Calculated properties

With DFT-PBEsol, we obtain for a film, in (101) orientation, of Al2Cu (≈10 Å thick, Cu → Pt substitution at the outermost Cu sites) (remark: doubtful) a density of states N(E) averaged over approximately EF ± 0.2 eV of 0.368 states/eV per atom.
Calculations on the (110) face of B2 AlPd (Pm-3m) (4.3 Å thin film) with DFT-PBEsol yield a density of states N(E) averaged over approximately EF ± 0.2 eV of 0.436 states/eV per atom.
With DFT-PBEsol, we obtain for the (001) face of TiCu2 (Cmcm) (10.9 Å thin film) a density of states N(E) averaged over approximately EF ± 0.2 eV of 0.714 states/eV per atom.
Calculations on the (11-20) face of TiTaSi2 (R-3m) (5.4 Å thin film) with DFT-r2SCAN yield a density of states N(E) averaged over approximately EF ± 0.2 eV of 0.813 states/eV per atom.
With DFT-PBEsol, we obtain for a film, in (111) orientation, of ruthenium (~11 Å thick) a density of states N(E) averaged over approximately EF ± 0.2 eV of 1.232 states/eV per atom.
With optB88-vdW, we obtain for the (100) face of Ag3In (C2/m) (15.1 Å thin film) a density of states N(E) averaged over approximately EF ± 0.2 eV of 0.298 states/eV per atom.
With DFT-PBE, we obtain for the (11-20) face of InGaNSb (P3m1) (5.8 Å thin film) (remark: doubtful) a density of states N(E) averaged over approximately EF ± 0.2 eV of 0.072 states/eV per atom.
Calculations on Ti2CrN3 (P-3m1) with DFT-PBEsol yield a density of states N(E) averaged over approximately EF ± 0.2 eV of 0.484 states/eV per atom, a spin polarization around the Fermi energy of 15.36 % and a maximum local spin moment of 1.787 μ_B.
Calculations on the (11-20) face of Ta2BP (R-3m) (6.7 Å thin film) with revPBE yield a density of states N(E) averaged over approximately EF ± 0.2 eV of 0.497 states/eV per atom.
Calculations on the (110) face of IrNi2Cu (Pmmm) (6.4 Å thin film) with DFT (LDA) yield a density of states N(E) averaged over approximately EF ± 0.2 eV of 1.706 states/eV per atom, a spin polarization around the Fermi energy of -17.21 % and a maximum local spin moment of 0.468 μ_B.
With DFT-PBE, we obtain for the (100) face of PtZnAl4 (I422) (12.3 Å thin film) (remark: doubtful) a density of states N(E) averaged over approximately EF ± 0.2 eV of 0.428 states/eV per atom.
Calculations on the (100) face of Li4NiPdAs4 (C2/m) (12.6 Å thin film) with PW91 yield a density of states N(E) averaged over approximately EF ± 0.2 eV of 0.206 states/eV per atom.
With vdW-DF2, we obtain for the (010) face of CoNiGeSi (Pmc2_1) (11.7 Å thin film) a density of states N(E) averaged over approximately EF ± 0.2 eV of 0.358 states/eV per atom.
With DFT-PBE, we obtain for the (10-10) surface of delta-AuSn (P63/mmc) (7.6 Å film) a density of states N(E) averaged over approximately EF ± 0.2 eV of 0.562 states/eV per atom.
Calculations on the (10-10) face of ZrVN2 (R-3m) (4.5 Å thin film) with DFT-r2SCAN yield a density of states N(E) averaged over approximately EF ± 0.2 eV of 0.534 states/eV per atom.
Calculations on marcasite chromium diantimonide with DFT-PBEsol (remark: not the ground state) yield a density of states N(E) averaged over approximately EF ± 0.2 eV of 0.553 states/eV per atom, a spin polarization around the Fermi energy of -92.75 % and a maximum local spin moment of 2.011 μ_B. Measurements on it find an ordered moment of 1.94 μB (marcasite/loellingite type, for Cr, 4 K, neutron diffraction).
With DFT-PBEsol, we obtain for the (100) face of α-TiPt (11.4 Å thin film) a density of states N(E) averaged over approximately EF ± 0.2 eV of 1.000 states/eV per atom.
With revPBE, we obtain for a film, in (0001) orientation, of aluminum (~12 Å thick) (remark: doubtful) a density of states N(E) averaged over approximately EF ± 0.2 eV of 0.481 states/eV per atom.
With WC, we obtain for the (0001) face of α-lanthanum (9.1 Å thin film) a density of states N(E) averaged over approximately EF ± 0.2 eV of 2.076 states/eV per atom.
With DFT-PBE, we obtain for the (110) surface of AgCuNiSn (F-43m) (6.7 Å film) (remark: doubtful) a density of states N(E) averaged over approximately EF ± 0.2 eV of 0.517 states/eV per atom.
With DFT-r2SCAN, we obtain for the (100) surface of Hf3ZrN4 (Imm2) (7.8 Å film) a density of states N(E) averaged over approximately EF ± 0.2 eV of 0.527 states/eV per atom.
Calculations on the (10-10) face of CoAg (R-3m) (5.4 Å thin film) with DFT-PBEsol yield a density of states N(E) averaged over approximately EF ± 0.2 eV of 1.194 states/eV per atom, a spin polarization around the Fermi energy of -73.24 % and a maximum local spin moment of 1.807 μ_B.
With WC, we obtain for the (111) face of L12 Fe3Pt (Pm-3m) (8.5 Å thin film) a density of states N(E) averaged over approximately EF ± 0.2 eV of 1.237 states/eV per atom, a spin polarization around the Fermi energy of -53.93 % and a maximum local spin moment of 2.786 μ_B.
With DFT-PBEsol, we obtain for the (11-20) face of RuNiSi4 (R-3m) (7.7 Å thin film) (remark: doubtful) a density of states N(E) averaged over approximately EF ± 0.2 eV of 0.402 states/eV per atom.
With vdW-DF, we obtain for a 2D form of NbSSe (R3m) (layer number N = 1) a density of states N(E) averaged over approximately EF ± 0.2 eV of 0.949 states/eV per atom.
With DFT-PBEsol, we obtain for the (001) face of molybdenum tetraphosphide (C2/c) (5.4 Å thin film) a density of states N(E) averaged over approximately EF ± 0.2 eV of 0.432 states/eV per atom.
Calculations on the (110) surface of B2 NiAl (Pm-3m) (16.4 Å film) with revPBE yield a density of states N(E) averaged over approximately EF ± 0.2 eV of 0.509 states/eV per atom.
With DFT-PBE, we obtain for the (0001) face of Mn3Ir (P6_3/mmc) (8.1 Å thin film) (remark: doubtful) a density of states N(E) averaged over approximately EF ± 0.2 eV of 1.252 states/eV per atom.
Calculations on CuAl3 (P-3m1) with DFT-PBEsol yield a density of states N(E) averaged over approximately EF ± 0.2 eV of 0.329 states/eV per atom.
Calculations on purple plague (AuAl2) (Fm-3m) with DFT-PBEsol yield a density of states N(E) averaged over approximately EF ± 0.2 eV of 0.305 states/eV per atom and a mean magnitude of the group velocity on the Fermi surface of 10.90 10⁵ m/s.
With DFT-PBEsol, we obtain for the (11-20) face of TaNbC2 (P-6m2) (9.1 Å thin film) a density of states N(E) averaged over approximately EF ± 0.2 eV of 0.567 states/eV per atom.
Calculations on RuIrCo3 (I4mm) with DFT-r2SCAN yield a density of states N(E) averaged over approximately EF ± 0.2 eV of 1.021 states/eV per atom, a spin polarization around the Fermi energy of -41.51 % and a maximum local spin moment of 1.936 μ_B.